We ran r2SCAN+rVV10 on FrAuS2 (Cmcm) and found that its mean Bader effective charge Q_B of Fr is 0.85 e, its mean Bader effective charge Q_B of Au is 0.34 e and its mean Bader effective charge Q_B of S is -0.60 e. When spinel MgCr2S4 is calculated with DFT (r2SCAN), the mean Bader effective charge Q_B of Mg is 1.67 e, the mean Bader effective charge Q_B of Cr is 1.44 e and the mean Bader effective charge Q_B of S is -1.14 e.